Simulation summary

[r²SCAN on r²SCAN+rVV10 geometries] 2H-MoS2 (P63/mmc) with N on 2.08% of the S sites (7.7×10²⁰ cm⁻³), bulk layered crystal, periodic array of neutral dopants, at the undoped r2SCAN+rVV10 lattice, no spin-orbit coupling (remark: not checked against measurements): energy of the VBM above the Fermi level for the undoped host at the same hole concentration, assuming rigid bands = 0.382 eV, rigid-band density of states at the Fermi level of the undoped host at the same hole concentration = 3.4e+21 per eV per cm³
[HSE06 on r²SCAN geometries] GaSb (space group F-43m) doped with Be to 1.1×10²¹ cm⁻³ (6.25% substitution of Ga), neutral dopants in a periodic supercell, lattice constants fixed at the undoped r2SCAN+rVV10 values, without SOC (remark: not checked against measurements): ε_v − ε_F = 0.384 eV, distance of the Fermi level below the bottom of the conduction band = 1.269 eV
[LAK on r²SCAN geometries] InSb (F-43m) with C on 1.56% of the Sb sites (2.3×10²⁰ cm⁻³), periodic array of neutral dopants, at the undoped r2SCAN+rVV10 lattice, no spin-orbit coupling (remark: not checked against measurements): ε_v − ε_F = 0.119 eV, distance of the Fermi level below the bottom of the conduction band = 0.329 eV
[r²SCAN] SiGe (F-43m) with Cd on 6.25% of the Si sites (1.5×10²¹ cm⁻³), ordered alloy, periodic array of neutral dopants, at the undoped r2SCAN lattice, no spin-orbit coupling (remark: not checked against measurements): E_V − E_F (undoped host with the same number of holes in jellium) = 0.668 eV
[LAK on r²SCAN geometries] BAs (space group F-43m) doped with Si to 2.3×10²¹ cm⁻³ (6.25% substitution of As), regularly spaced neutral dopants, constrained to the pristine r2SCAN cell, no SO coupling (remark: not checked against measurements): E_V − E_F (undoped host with the same number of holes in jellium) = 0.587 eV
[LAK on r²SCAN geometries] Ca-doped InP (F-43m, 6.1×10²⁰ cm⁻³, 3.12% of In sites substituted), neutral dopants in a periodic supercell, lattice constants fixed at the undoped r2SCAN+rVV10 values, without SOC (remark: not checked against measurements): ε_v − ε_F = 0.136 eV, distance of the Fermi level below the bottom of the conduction band = 1.783 eV
[TASK on r²SCAN geometries] Mg-doped GaSb (F-43m, 5.5×10²⁰ cm⁻³, 3.12% of Ga sites substituted), neutral dopants in a periodic supercell, lattice constants fixed at the undoped r2SCAN+rVV10 values, without SOC (remark: not checked against measurements): energy of the VBM above the Fermi level for the undoped host at the same hole concentration, assuming rigid bands = 0.272 eV, rigid-band density of states at the Fermi level of the undoped host at the same hole concentration = 3.2e+21 per eV per cm³
[LAK on r²SCAN geometries] Mg-doped AlSb (F-43m, 2.7×10²⁰ cm⁻³, 1.56% of Al sites substituted), neutral dopants in a periodic supercell, lattice constants fixed at the undoped r2SCAN+rVV10 values, without SOC (remark: not checked against measurements): energy of the VBM above the Fermi level for the undoped host at the same hole concentration, assuming rigid bands = 0.115 eV, rigid-band density of states at the Fermi level of the undoped host at the same hole concentration = 3.6e+21 per eV per cm³
[TASK on r²SCAN geometries] BAs (F-43m) with Mg on 1.56% of the B sites (5.7×10²⁰ cm⁻³), periodic array of neutral dopants, at the undoped r2SCAN lattice, no spin-orbit coupling (remark: not checked against measurements): ε_v − ε_F = 0.235 eV, distance of the Fermi level below the bottom of the conduction band = 1.680 eV
[r²SCAN] P-4m2 phase of GaAlAs₂ in which beryllium substitutes for 12.5% of the aluminum atoms (1.4×10²¹ dopants per cm³), ordered alloy, neutral dopants in a periodic supercell, undoped r2SCAN lattice parameters, without SOC (remark: not checked against measurements): ε_v − ε_F = 0.286 eV, distance of the Fermi level below the bottom of the conduction band = 1.675 eV
[r²SCAN] GaSb (space group F-43m) doped with Zn to 1.1×10²¹ cm⁻³ (6.25% substitution of Ga), neutral dopants in a periodic supercell, lattice constants fixed at the undoped r2SCAN+rVV10 values, without SOC (remark: not checked against measurements): E_V − E_F (undoped host with the same number of holes in jellium) = 0.385 eV
[r²SCAN] Be-doped GaP (F-43m, 7.7×10²⁰ cm⁻³, 3.12% of Ga sites substituted), regularly spaced neutral dopants, constrained to the pristine r2SCAN cell, no SO coupling (remark: not checked against measurements): energy of the VBM above the Fermi level for the undoped host at the same hole concentration, assuming rigid bands = 0.216 eV, rigid-band density of states at the Fermi level of the undoped host at the same hole concentration = 5.5e+21 per eV per cm³